DFT results

formula; space group; case; theory; remark; result
Ti2InB2; Cmmm, #65; -; GGA-PBEsol; -; "density of states within about 0.2 eV of the Fermi energy 0.385 states/eV per atom; Drude ħω_p (rms average over x, y and z) 3.630 eV; orientationally averaged ρλ figure of merit 15.55 10⁻¹⁶ Ω m²"
Sc2RhNi; P4/mmm; -; r2SCAN meta-GGA; -; "density of states within about 0.2 eV of the Fermi energy 0.487 states/eV per atom; ⟨v_F⟩ 5.150 10⁵ m/s"
MgHfNi2; Fm-3m, #225; -; optB88-vdW; -; "density of states within about 0.2 eV of the Fermi energy 0.661 states/eV per atom; ⟨v_F⟩ 5.194 10⁵ m/s"
AuSnBi; F-43m, #216; -; r2SCAN meta-GGA; doubtful; density of states within about 0.2 eV of the Fermi energy 0.371 states/eV per atom
InBPSb; Pmm2; -; DFT-LDA; -; density of states within about 0.2 eV of the Fermi energy 0.255 states/eV per atom
TaPt2S3Se3; P3m1; -1.6% uniaxial strain along [1-100]; HSE06+D3(BJ); -; "density of states within about 0.2 eV of the Fermi energy 0.191 states/eV per atom; strain energy per atom 2.041 meV atom⁻¹; tension-positive uniaxial stress -2.255 GPa"
SrAgPtSi2; I-4m2; -; DFT-LDA; -; density of states within about 0.2 eV of the Fermi energy 0.461 states/eV per atom
NbRuCu; P6_3/mmc, #194; -; DFT-LDA; -; density of states within about 0.2 eV of the Fermi energy 0.677 states/eV per atom
Si3CSn2; Imm2, #44; +1.5% (100) biaxial strain; GGA-PBEsol; -; "density of states within about 0.2 eV of the Fermi energy 0.222 states/eV per atom; strain energy per atom 2.761 meV atom⁻¹; average in-plane stress (tensile positive) 1.699 GPa"
ZrNi2Si2; I4/mmm, #139; -1.5% (110) biaxial strain; GGA-PBEsol; -; "density of states within about 0.2 eV of the Fermi energy 0.571 states/eV per atom; strain energy per atom 6.398 meV atom⁻¹; average in-plane stress (tensile positive) -5.200 GPa"
SrMgAu2Sn; I-4m2; -; optB86b-vdW; -; density of states within about 0.2 eV of the Fermi energy 0.546 states/eV per atom
YHfSb; P4/nmm, #129; -; optB88-vdW; -; density of states within about 0.2 eV of the Fermi energy 0.823 states/eV per atom
CoNiIr4; P4/mmm, #123; -; BLYP; -; "density of states within about 0.2 eV of the Fermi energy 1.216 states/eV per atom; spin polarization ratio near the Fermi energy -2.65 %; maximum atom-resolved spin moment 1.155 μB"
La2AsN; P4/mmm, #123; -; GGA-PBEsol; -; "density of states within about 0.2 eV of the Fermi energy 0.171 states/eV per atom; ⟨v_F⟩ 2.627 10⁵ m/s"
Ta3Mn2; R-3m, #166; -; HSE06 hybrid DFT; -; "density of states within about 0.2 eV of the Fermi energy 0.393 states/eV per atom; shear modulus (VRH average) 116.2 GPa; modulus of elasticity (Hill average) 297.8 GPa; elastic stiffness constant C11 368.4 GPa; elastic stiffness constant C12 151.3 GPa; elastic stiffness constant C13 159.0 GPa"
CoNiAg4; P4/mmm; on the lattice of CoNiCu4; HSE06 hybrid DFT; -; "density of states within about 0.2 eV of the Fermi energy 0.310 states/eV per atom; spin polarization ratio near the Fermi energy -41.08 %; maximum atom-resolved spin moment 2.119 μB"
ScAgGa; P-6m2, #187; -; vdW-DF3-opt1; -; "density of states within about 0.2 eV of the Fermi energy 0.720 states/eV per atom; ⟨v_F⟩ 4.234 10⁵ m/s"
RuPt; P-3m1, #164; using the RuNi cell parameters; DFT-LDA; -; "density of states within about 0.2 eV of the Fermi energy 1.029 states/eV per atom; ⟨v_F⟩ 4.334 10⁵ m/s"
Y2Pd4AlGa3; Amm2, #38; -; GGA-PBEsol; -; density of states within about 0.2 eV of the Fermi energy 0.666 states/eV per atom
TaMoCN; Imm2; -; GGA-PBEsol; -; "density of states within about 0.2 eV of the Fermi energy 0.066 states/eV per atom; shear modulus (VRH average) 267.7 GPa; modulus of elasticity (Hill average) 645.8 GPa; Voigt-Reuss-Hill Poisson ratio ν_VRH 0.206; polycrystalline longitudinal elastic wave velocity v_l 7.742 km/s; transverse acoustic velocity v_T in polycrystalline form 4.711 km/s"
Ra2YMoO6; Fm-3m, #225; -; GGA-PBEsol; -; density of states within about 0.2 eV of the Fermi energy 0.349 states/eV per atom
ordered Mg0.5Zn0.5Ag; Fm-3m, #225; -; OFR2; -; "density of states within about 0.2 eV of the Fermi energy 0.256 states/eV per atom; ⟨v_F⟩ 13.44 10⁵ m/s"
Sn2S3 (tin sesquisulfide); C2/m, #12; -; rev-vdW-DF2; -; density of states within about 0.2 eV of the Fermi energy 0.319 states/eV per atom
In3GaN2SbP; Cm, #8; -; SCAN; -; density of states within about 0.2 eV of the Fermi energy 0.100 states/eV per atom
B5P3BiSb; R3m, #160; -; AM05; -; density of states within about 0.2 eV of the Fermi energy 0.079 states/eV per atom
Sn2Si2CGe3; Amm2, #38; uniaxial strain ∥ [001]: -4.5%; r2SCAN meta-GGA; doubtful: the k-mesh, or the interpolation on it, may be too coarse; density of states within about 0.2 eV of the Fermi energy 0.133 states/eV per atom
Sc2Co; I4/mcm, #140; using the Nb2Co cell parameters; HSE06 hybrid DFT; -; density of states within about 0.2 eV of the Fermi energy 0.664 states/eV per atom
Nb3Mo3RuRh; Pmm2, #25; -; rev-vdW-DF2; -; density of states within about 0.2 eV of the Fermi energy 1.033 states/eV per atom
Ta2W2Ag; I4/mmm, #139; using the Ta2W2Ru cell parameters; HSE06 hybrid DFT; -; density of states within about 0.2 eV of the Fermi energy 0.539 states/eV per atom
Tl4SbBi3; P-43m, #215; using the In4SbBi3 cell parameters; TASK; -; density of states within about 0.2 eV of the Fermi energy 0.113 states/eV per atom
PdCuIn2; P4/mmm, #123; -; vdW-DF-cx; -; "density of states within about 0.2 eV of the Fermi energy 0.286 states/eV per atom; ⟨v_F⟩ 9.602 10⁵ m/s"
Ba2IrZnN; P4/mmm, #123; uniaxial strain ∥ [110]: +1%; N12; -; "density of states within about 0.2 eV of the Fermi energy 0.470 states/eV per atom; strain energy per atom 0.136 meV atom⁻¹; tension-positive uniaxial stress 0.190 GPa"